Calculated properties

compound  space group  case  method  remark  result
α-AlF$_3$(01$\bar{1}$2) at its fivefold-coordinated site  -  reaction Al(OiPr)2* + F* + iPrOH(g) → Al(OiPr)3* + HF(g) at a top Al atom (originally bonded to 5 F), 1.92 nm² cell  RPBE//r2SCAN+rVV10  not checked against measurements; a state may be metastable  ligand uptake energy (negative = exothermic) 0.94 eV
transition state for B diffusion into Sc-terminated ScSi(010)  -  axes c < a < b, 1.7 B atoms/nm², between its most stable site up to 2.15 Å deep and that 2.15 to 4.3 Å deep  rev-vdW-DF2  run without spin, though it may be magnetic; the saddle leads to a state with a displaced host atom  frozen-host vibration frequency of the boron atom for the softer of its two modes transverse to the path 582 cm⁻¹; B vibrational frequency (higher of two transverse modes, frozen lattice) 798 cm⁻¹
reactant complex of the gas-phase oxidative addition Rh(Me-amd)(CO) + HF → RhH(Me-amd)F(CO)  -  singlet; Me-amd: N,N'-dimethylacetamidinate  r2SCAN-D4//ωB97X-D3(BJ)  not checked against measurements  H(298 K) − ΣH(free reactants, 298 K) -40.8 kJ/mol
amorphous mixed oxide of indium, gallium and zinc in the atomic proportions 1:4:1  -  O atom (bonded to 1 In and 2 Ga; 3.07 Å from the defect) at an O vacancy holding one H (charge +1; as H on metal; the missing O was bonded to 2 Ga and 1 Zn; nearest metals Ga at 1.7 Å, Ga at 2.2 Å, Zn at 2.7 Å, Ga at 2.9 Å and Ga at 3.5 Å)  LAK on r2SCAN geometries  such values missed their lab check; a learned potential made the glass  ¹⁷O quadrupole coupling constant (C_Q) 4.35 MHz
wurtzite ZnO  P63mc  V on Zn's site, charge +1, 2 unpaired electrons, no free-carrier scattering, 1e20 defects/cm³  r2SCAN + T-matrix and Boltzmann transport  this method missed its lab check on dopants that give free carriers; the defect's scattering is probably a little low; leaves out scattering by the defect's spin or reorientation; the longest shear waves are probably too slow  average phonon-defect scattering rate at 0.5 THz 0.016 ns⁻¹; average phonon-defect scattering rate at 1 THz 0.16 ns⁻¹
bare α-quartz SiO2(0001), closed by siloxane bridges  -  band of the rock of CH3 bonded to Si (mixed with the antisymmetric Si-C stretch of CH3 bonded to Si; the 2nd highest in wavenumber of 3 such; 2 modes per cell) at the reacting site after the step SiMe3(NMe2) → SiMe3* + NMe2*, 1.4 nm² cell  rev-vdW-DF2  such values missed their lab check in r2SCAN+rVV10; the product may have lower forms  intensity-weighted average harmonic wavenumber 752 cm⁻¹
threefold-coordinated Ge atom bonded to three Si atoms near the interface of strain-relaxed Si$_{0.75}$Ge$_{0.25}$(001) with SiO$_2$  -  0.5 Å into the Si0.75Ge0.25 from interface 2, total charge 0, reaction: Ge• + H2 → Ge-H + H  r2SCAN meta-GGA  one path at one site in one model; the same calculation in HSE06 missed its lab check  ΔE$_{rxn}$ (separated reactants → separated products) 1.35 eV
scandium trialuminide (Al$_3$Sc)  Pm$\bar{3}$m  tantalum on an aluminum site at a coherent twin boundary (CTB) on (111), a mirror twin  r2SCAN (VASP)  -  V$_{rel}$ (far from the fault) 6.4 Å³
Ti$_3$Ba$_4$O$_{10}$  Fmm2  -  DFT (PBEsol)  this method missed its lab check  computed E$_g$ 2.2 eV
reaction Al(CH3CH(CH2)CH3)3* → Al(CH3CH(CH2)CH3)2* + CH3CH(CH2)CH3* on Al-terminated RuAl(100) precovered with 1.2 chd per nm²  -  1.61 nm² cell, chd: 1,3-cyclohexadiene  harmonic transition-state theory on RPBE//rev-vdW-DF2  the path may rise further; only an estimate, as no saddle converged; may be too fast, as any rise to the separated fragments isn't counted; the reactant is unbound in this method, so this means little  log10 of the rate constant of the forward reaction in s⁻¹ at 200 °C 7.7; log10 of the rate constant of the forward reaction in s⁻¹ at 300 °C 8.4; log10 of the rate constant of the forward reaction in s⁻¹ at 400 °C 8.9
reaction Si2H6* → 2 SiH3* on Si-terminated CoSi2(111) precovered with 2.7 (Cp) per nm²  -  1.49 nm² cell  r2SCAN+rVV10//rev-vdW-DF2  the same calculation in rev-vdW-DF2 missed its lab check on clean surfaces' barriers; the barrier may be far too high, as the path may not begin at the reactant's lowest pose; the layer rearranges into a higher form than its reference, and a lower one may exist; the search may have missed a lower arrangement of the layer  transition-state energy relative to the adsorbed reactant 2.02 eV; reverse reaction barrier with respect to separately adsorbed products 2.80 eV; E$_{TS}$ relative to the gas-phase reactant 1.66 eV
SiH$_2$Cl/PF$_3$-covered δ-Ni$_2$Si(100) (b < a < c, Ni-terminated, 2.9 PF$_3$/nm²)  -  1.05 nm² cell  rev-vdW-DF2  the layer rearranges into a higher form than its reference, and a lower one may exist  net Bader charge of the adsorbate 0.10 e; ΔWF on adsorption -0.01 eV; highest-frequency harmonic mode of the adsorbate 1577 cm⁻¹
protonolysis reaction MoH$_3$Cl(g) + H$_2$(g) → MoH$_4$(g) + HCl(g)  -  -  PBE0-D3(BJ)//ωB97X-D3(BJ)  the same calculation in ωB97M-V missed its lab check on transition metals' reaction enthalpies  ΔH of reaction at 298 K 145.1 kJ/mol
amorphous mixed oxide of indium, gallium and zinc in the atomic proportions 3:1:1  -  In atom (bonded to 5 O; 3.71 Å from the defect) at an O vacancy with one H 3.9 Å away (charge -1; as H on metal; the missing O was bonded to 2 In and 1 Zn; the metals nearest to the vacant site are Ga at 1.1 Å, Zn at 1.8 Å, Zn at 2.0 Å, In at 3.3 Å and Zn at 3.4 Å)  r2SCAN meta-GGA  not checked against measurements; a learned potential made the glass; it may ionize in a larger cell; metals trap two of the electrons, and in HSE06 such forms are almost never as stable as charge +1; without the cell's charged background, about 0.2 eV higher per unit of positive charge; with the core hole its sign may differ  In 1s binding energy shift in the initial-state approximation, relative to the In mean in the pristine film 0.31 eV; initial-state In 1s core-level binding energy shift relative to the same atom in the defect-free structure 0.03 eV
trimolybdenum silicide (Mo$_3$Si)  Pm$\bar{3}$n  interstitial carbon (C$_\text{i}$) diffusion  r2SCAN+rVV10 on rescaled r2SCAN geometries  not checked against measurements  classical energy barrier to three-dimensional migration (no ZPE) 0.38 eV; energy barrier to diffusion in 3D with zero-point vibrational energy from r2SCAN 0.36 eV
glassy LaAlO$_3$  -  reaction Al-O + H2S → Al-SH + H-O of one molecule with one Al-O bond, at one 1.72 Å bond picked as typical, with the attacked Al bonded to 4 O, and the leaving O to 1 Al and 2 La at angles of 127° and 127° to the bond, in the product  r2SCAN+rVV10  a learned potential made the glass; other bonds change too; the molecule falls apart with no barrier; the attacked bond doesn't fully break  distance between the attacked Al and the leaving O 1.87 Å; interatomic distance from the attacked Al center to the S of the reacting molecule 2.40 Å; separation between the incoming molecule's S and the transferred H 2.48 Å; distance between the leaving O and the transferred H 0.97 Å